Simulation summary

Compound & Space group & Method & Remark & Excess enthalpy over a mechanical mixture of Amm2 Ti$_{4}$Fe$_{2}$As$_{3}$ and Amm2 Zr$_{4}$Fe$_{2}$As$_{3}$ [meV atom⁻¹] \\
\hline
ZrTi$_{3}$Fe$_{2}$As$_{3}$ & Amm2 & DFT-HSE06 & doubtful & -18.25 \\